Crystal & Space group & System & Functional & Remark & Result & experiment \\
\hline
Lu$_2$NSeF & No. 12 & - & DFT (r2SCAN) & - & static dielectric constant 16.8 & - \\
C15 V$_2$Ta & - & - & DFT (PBEsol) & without LO-TO splitting & highest Γ-point phonon frequency 377 cm⁻¹ & - \\
Ag$_2$GeSSe$_2$ & No. 44 & - & TASK & - & N(E) within ~0.2 eV of E$_F$ 0.069 states/eV per atom & - \\
ordered MgIn$_{0.5}$Ga$_{0.5}$ & No. 123 & - & rVV10 & - & N(E) within ~0.2 eV of E$_F$ 0.437 states/eV per atom & - \\
tetragonal zirconium oxide & - & -2% biaxial strain in the (100) plane & hybrid DFT (HSE06) & - & calculated bandgap 5.60 eV & unstrained ZrO2 (tetragonal, P42/nmc): band gap = 5.8 eV \\
Rh$_3$Ca$_2$As & No. 166 & - & DFT (r2SCAN) & - & lowest zone-centre optic mode frequency (negative when imaginary) 91.60 cm⁻¹ & - \\
Ag$_2$BaTe$_2$ & No. 139 & - & DFT (r2SCAN) & - & calculated minimum vertical band gap 1.217 eV & - \\
InHf$_3$ & No. 223 & at 6 GPa & DFT (PBEsol) & without LO-TO splitting & highest Γ-point phonon frequency 217 cm⁻¹ & - \\
ordered Hg$_{0.5}$Zn$_{0.5}$Se & No. 186 & - & PET-OMAD-S (machine-learned potential) & - & V/N 25.4 Å³/atom & - \\
AlIn$_2$Hf$_3$ & No. 123 & - & DFT (PBEsol) & - & elastic stiffness constant C$_{33}$ 173.5 GPa; elastic stiffness constant C$_{44}$ 86.01 GPa; ħω_p (directional average) 4.936 eV; unscreened plasma energy in the basal plane 5.650 eV; ħω_p,c 3.041 eV; orientation-averaged ρλ product 11.52 10⁻¹⁶ Ω m² & - \\
Ti$_4$PAsBiSb & No. 10 & - & hybrid DFT (HSE06) & - & calculated bandgap 0.00 eV & - \\
AlSb & P42/mnm & - & AM05 & - & energy relative to zinc blende 71.33 meV atom⁻¹ & - \\
AgKB$_2$O$_4$ & No. 8 & - & DFT (PBEsol) & - & formation energy -1.87 eV per atom & - \\
ordered Hg$_{0.25}$Zn$_{0.75}$Se$_{0.25}$S$_{0.75}$ & No. 25 & - & DFT (PBEsol) & - & polycrystalline transverse sound velocity 2.222 km/s; Θ$_D$ (elastic) 267.2 K & - \\
cubic aluminium nitride & No. 216 & +2% biaxial strain in the (001) plane, other dimensions held & SevenNet-l3i5 (machine-learned potential) & - & energy difference ΔE with respect to the unstrained lattice 11.50 meV atom⁻¹; mean in-plane stress σ$_∥$ (positive = tensile) 8.300 GPa & - \\
CuW$_2$ & No. 164 & - & DFT (r2SCAN) & - & ρλ figure of merit for basal-plane transport 11.74 10⁻¹⁶ Ω m²; product of resistivity and electron mean free path along the c direction 7.150 10⁻¹⁶ Ω m² & - \\
VSb4 & C2/c & - & hybrid DFT (HSE06) & doubtful: it relaxed to a cell whose proportions differ from the given one's by over 8% & formation energy -0.18 eV per atom & - \\
ZnCu$_2$Sc$_3$ & No. 123 & +1% uniaxial strain along [110] & DFT (LDA) & - & V/N 16.4 Å³/atom & - \\
Ca$_4$AsTe$_2$Cl & No. 139 & - & LDA (VWN) & doubtful & hole effective mass m$_h$* harmonically averaged over directions 0.613 m_0 & - \\
AlZnZr$_2$ & No. 139 & - & AM05 & - & N(E) within ~0.2 eV of E$_F$ 0.730 states/eV per atom; mean magnitude of the group velocity on the Fermi surface 4.213 10⁵ m/s & - \\
InAuSe$_2$ & No. 1 & - & PET-OMAD-S (machine-learned potential) & - & Θ$_D$ (elastic) 136.1 K & - \\
NaAgNb6O16 & C2 & - & MACE-MPA-0+D3(BJ) (machine-learned potential) & - & shear modulus (VRH average) 49.38 GPa; VRH-averaged elastic modulus E 128.1 GPa; highest Gamma-point phonon wavenumber of the calculated cell 855.4 cm⁻¹; energy of mixing ΔE$_{mix}$ (reference states: AgNb$_3$O$_8$ and NaNb$_3$O$_8$, both in space group C2/c) 0.058 meV atom⁻¹; ν$_H$ 0.297; longitudinal sound speed in the polycrystalline material 5.756 km/s & - \\
AlGa$_2$Mn$_3$ & No. 65 & +1.5% shear strain between [010] and [001] & PBEsol+DMFT & - & maximum PM-phase persistent d-shell moment 2.730 μB; maximum equal-time d-shell moment 3.090 μB & - \\
Ca$_2$AsPS$_6$ & No. 146 & +0.5% biaxial strain in the (0001) plane & r2SCAN+D3(BJ) & - & lowest zone-centre optic mode frequency (negative when imaginary) 40.68 cm⁻¹ & - \\
ordered Ta$_{0.5}$Nb$_{2.5}$Si$_2$ & No. 83 & - & PET-OMat-S (machine-learned potential) & - & shear modulus (VRH average) 101.5 GPa; VRH-averaged elastic modulus E 258.8 GPa; highest Gamma-point phonon wavenumber of the calculated cell 443.6 cm⁻¹; energy of mixing ΔE$_{mix}$ (reference states: Nb$_3$Si$_2$ and Ta$_3$Si$_2$, both in space group P4/mbm) -11.11 meV atom⁻¹; ν$_H$ 0.275; longitudinal sound speed in the polycrystalline material 6.460 km/s & - \\
In3As2 & R-3m & - & optB88-vdW & - & V/N 25.3 Å³/atom & - \\
Pt$_3$Ta & No. 123 & - & DFT (PBEsol) & - & resistivity ρ at 300 K 10.4 micro-ohm cm & - \\
ZrSSe & No. 11 & +0.75% biaxial strain in the (100) plane & PET-OMAD-S+D3(BJ) (machine-learned potential) & - & lowest zone-centre optic mode frequency (negative when imaginary) 81.33 cm⁻¹ & - \\
molybdenum(III) iodide (MoI$_3$) & No. 12 & - & vdW-DF-cx & - & net magnetization 0.00 μB per atom & - \\
TiAl$_2$BaO$_6$ & No. 148 & - & WC & - & calculated bandgap 3.31 eV & - \\
CdPdAu6 & I4/mmm & - & DFT (r2SCAN) & - & lowest zone-centre optic mode frequency (negative when imaginary) 50.94 cm⁻¹ & - \\
dinickel boride (Ni$_2$B) & No. 140 & - & OFR2 & - & calculated bandgap 0.00 eV & band gap = 0 eV (metallic, no gap) \\